Computed values

Within r2SCAN+rVV10, tetragonal Hf$_{2}$FePtSb$_{2}$ (I$\bar{4}$2d) is found to have a hole effective mass m$_{h}$* harmonically averaged over directions of 1.179 m_0.
La2SeO5 (Aem2) was studied in r2SCAN+D3(BJ) (remark: doubtful), where its hole effective mass m$_{h}$* harmonically averaged over directions equals 5.641 m_0.
monoclinic C$_{4}$S$_{6}$ (P2$_{1}$/c) (under an applied pressure of 3 GPa) was studied in r2SCAN+D4, where its hole effective mass m$_{h}$* harmonically averaged over directions equals 0.942 m_0.
tetragonal Ba$_{4}$CuAuAs$_{2}$ (P4/mmm) was studied in LDA+U (remark: doubtful: the gap is so narrow that the bands may be inverted), where its hole effective mass m$_{h}$* harmonically averaged over directions equals 0.164 m_0.
Within DFT-PBEsol, ScLuO3 (R-3c) is found to have a hole effective mass m$_{h}$* harmonically averaged over directions of 0.813 m_0.
MgZn5Se2Te4 (P3m1) was studied in GLLB-SC, where its hole effective mass m$_{h}$* harmonically averaged over directions equals 0.322 m_0.
Within WC, Pb2CdBeS4 (P3m1) (on the lattice of Pb2CdBeSe4) is found to have a hole effective mass m$_{h}$* harmonically averaged over directions of 1.683 m_0.
orthorhombic GeSi$_{5}$ (C222) (+3% (001) biaxial strain) was studied in rSCAN (remark: doubtful: the gap is so narrow that the bands may be inverted), where its hole effective mass m$_{h}$* harmonically averaged over directions equals 0.201 m_0.
monoclinic C$_{8}$H$_{6}$S$_{2}$ (P2$_{1}$/c) (+1.5% axial strain along [001] at fixed cross-section) was studied in r2SCAN+D3(BJ) (remark: doubtful), where its hole effective mass m$_{h}$* harmonically averaged over directions equals 4.071 m_0.
Within DFT-PBEsol, LiVPtHg (F-43m) is found to have a hole effective mass m$_{h}$* harmonically averaged over directions of 0.264 m_0, a G$_{VRH}$ of 35.54 GPa, a Hill Young's modulus E$_{H}$ of 98.86 GPa, an elastic stiffness c11 of 168.2 GPa and an elastic stiffness c12 of 141.9 GPa.
Pb4Hf3O10 (I4/mmm) (on the lattice of Ba4Hf3O10) was studied in LAK, where its hole effective mass m$_{h}$* harmonically averaged over directions equals 0.820 m_0.
Within DFT (r2SCAN), rhombohedral BaLi$_{4}$Sb$_{2}$ (R$\bar{3}$m) is found to have a hole effective mass m$_{h}$* harmonically averaged over directions of 0.348 m_0.
monoclinic SrPb$_{5}$Te$_{6}$ (C2/m) (-1.5% (001) biaxial strain) was studied in hybrid DFT (HSE06) (remark: doubtful), where its hole effective mass m$_{h}$* harmonically averaged over directions equals 0.345 m_0.
Within r2SCAN+rVV10, hexagonal MoTe$_{2}$ (P$\bar{6}$m2) (under an applied pressure of 2 GPa) (remark: doubtful: two programs disagree under rev-vdW-DF2) is found to have a hole effective mass m$_{h}$* harmonically averaged over directions of 1.804 m_0.
PbTl2Se2O8 (R-3m) was studied in DFT (LDA) (remark: doubtful), where its hole effective mass m$_{h}$* harmonically averaged over directions equals 2.329 m_0.
monoclinic AgGaSe$_{2}$O$_{8}$ (C2/m) (+3.6% axial strain along [001] at fixed cross-section) was studied in hybrid DFT (HSE06) (remark: doubtful), where its hole effective mass m$_{h}$* harmonically averaged over directions equals 3.410 m_0.
Within DFT-PBEsol, monoclinic CaIn$_{2}$SiO$_{6}$ (Cc) (under an applied pressure of 8 GPa) (remark: doubtful) is found to have a hole effective mass m$_{h}$* harmonically averaged over directions of 2.212 m_0.
monoclinic C$_{6}$H$_{4}$ClNO (P2$_{1}$) (+2% biaxial strain parallel to (100), zero out-of-plane strain) was studied in rVV10 (remark: doubtful), where its hole effective mass m$_{h}$* harmonically averaged over directions equals 2.419 m_0.
orthorhombic Nb$_{2}$MoO$_{8}$ (Cmm2) (+3% (001) biaxial strain) was studied in DFT-PBEsol, where its hole effective mass m$_{h}$* harmonically averaged over directions equals 2.504 m_0 and its average of the two in-plane principal stresses (tension taken as positive) equals 13.30 GPa.
tetragonal InBiTa$_{2}$O$_{8}$ (I$\bar{4}$) was studied in DFT (r2SCAN), where its hole effective mass m$_{h}$* harmonically averaged over directions equals 1.691 m_0.
Within DFT (LDA), Ba2Ga2O5 (Ima2) (on the lattice of Ba2In2O5) (remark: doubtful) is found to have a hole effective mass m$_{h}$* harmonically averaged over directions of 2.162 m_0.
Within DFT (r2SCAN), rhombohedral Rb$_{2}$CaSe$_{2}$O$_{8}$ (R$\bar{3}$m) (lattice fixed to that of Rb$_{2}$PbSe$_{2}$O$_{8}$) (remark: doubtful) is found to have a hole effective mass m$_{h}$* harmonically averaged over directions of 7.208 m_0.
Within DFT (r2SCAN), BeSnPAs (Cc) is found to have a hole effective mass m$_{h}$* harmonically averaged over directions of 0.214 m_0, a G$_{VRH}$ of 50.77 GPa, a Hill Young's modulus E$_{H}$ of 123.8 GPa, a Poisson's ratio (Voigt–Reuss–Hill average) of 0.219 and a longitudinal wave speed c$_{L}$ in a polycrystal of 5.527 km/s.
Within PBEsol+D3(BJ), SrCaS2O8 (R-3) is found to have a hole effective mass m$_{h}$* harmonically averaged over directions of 2.788 m_0.
monoclinic Ga$_{4}$SeS$_{3}$ (Cm) was studied in r2SCAN+D3(BJ), where its hole effective mass m$_{h}$* harmonically averaged over directions equals 0.393 m_0.
Within DFT (LDA), hexagonal LaSH (P$\bar{6}$m2) (under an applied pressure of 12 GPa) is found to have a hole effective mass m$_{h}$* harmonically averaged over directions of 0.361 m_0.
Within DFT (r2SCAN), hexagonal Pb$_{4}$Nb$_{2}$O$_{9}$ (P6$_{3}$/m) is found to have a hole effective mass m$_{h}$* harmonically averaged over directions of 1.112 m_0.
monoclinic IrPTe (P2$_{1}$/c) was studied in vdW-DF2, where its hole effective mass m$_{h}$* harmonically averaged over directions equals 0.382 m_0.
Within r2SCAN+D4+SOC, C13H10N4Te5 (C2) is found to have a hole effective mass m$_{h}$* harmonically averaged over directions of 1.320 m_0.
cubic NaSrHfNbO$_{6}$ (F$\bar{4}$3m) (+3% (001) biaxial strain) was studied in DFT-PBEsol (remark: doubtful), where its hole effective mass m$_{h}$* harmonically averaged over directions equals 1.509 m_0.
Within DFT (LDA), C18H10Cl2 (P-1) (at 6 GPa) is found to have a hole effective mass m$_{h}$* harmonically averaged over directions of 1.718 m_0.
Within SCAN+rVV10, rhombohedral Al$_{2}$SnI$_{6}$ (R3) is found to have a hole effective mass m$_{h}$* harmonically averaged over directions of 0.985 m_0.